formula	space group	case	theory	remark	result
TiTaRu2 intermetallic	P4/mmm	-	PET-OMat-S (machine-learned potential)	-	mean atomic volume 15 Å³ per atom
Cs6O2ICl	P-6m2	-	DFT-PBE	-	mean atomic volume 41 Å³ per atom
MoWS2Se2	P3m1	neutral S monovacancy (site 1 of 4), 36-atom cell	r2SCAN+D3(BJ)	-	theoretical occupied-unoccupied gap 0.079 eV
ZrSSe	P3m1	2D form, 1 layer	HSE06@PBE	-	theoretical min. direct gap 2.365 eV
Ga3P2As	Imm2	(010) facet, 11.8 Å film	DFT-PBE	-	mean NN distance 2.386 Å; film thickness measured between the outermost atomic centers 10.30 Å; shortest interatomic contact 2.356 Å
PdNiSi2	P21/m	(001) surface, 5.8 Å film	DFT-PBEsol	-	surface energy σ 1.9 J m⁻²
Al3GaAs2Sb2	P3m1	-	PET-MAD-S 1.6 (machine-learned potential)	-	G_H 32.65 GPa; VRH-averaged elastic modulus E 82.70 GPa; single-crystal elastic constant C11 104.1 GPa; single-crystal elastic constant C12 40.21 GPa; single-crystal elastic constant C13 28.58 GPa; single-crystal elastic constant C33 128.3 GPa
ordered W0.5Mo0.5Se2	Cc	-	SevenNet-l3i5+D3(BJ) (machine-learned potential)	-	formation energy -0.6 eV per atom
GeSiO4	Cmmm	-	PBEsol+D3(BJ)	doubtful: it includes the strain energy of another functional's geometry	formation energy -2.3 eV per atom
lanthanum oxyiodide	P4/nmm	2D form, 1 layer	r2SCAN+D3(BJ)	-	cleavage energy E_cl 0.3 J m⁻²
ordered Ge0.25Si0.75	R3m	(11-20) facet, 7.8 Å film, hydrogen-capped	DFT-PBE	-	valence band maximum below the vacuum level 4.7 eV
In3GaSe2S2	P3m1	Cd substituting for In (next to 1 In and 3 S), 1 in 12	PBEsol+D3(BJ)	doubtful: the moment doesn't fit the electron count, so bands are partly filled on this k-mesh	theoretical widest gap in the density of states around E_F 0.236 eV; theoretical occupied-unoccupied gap 0.000 eV
FePtGa2 intermetallic	P4/mmm	-	DFT-PBEsol	-	mean atomic volume 13 Å³ per atom
Bi2Na2Se3S	Imm2	-	PBE+D3	doubtful: it includes the strain energy of another functional's geometry	alloy formation enthalpy from the I41/amd parent compounds NaBiS2 and NaBiSe2 8.148 meV/atom
MoSeTe	Pmn2_1	2D form, 1 layer	rVV10	-	formation energy -0.2 eV per atom
ordered In0.5Al0.5Te	P-6m2	-	r2SCAN+D3(BJ)	-	mass per unit volume 4.902 g/cm³; mean NN distance 2.712 Å; lattice parameter a 4.189 Å; c-axis lattice parameter 17.70 Å; Al–neighbour distance averaged over the 4 closest atoms 2.666 Å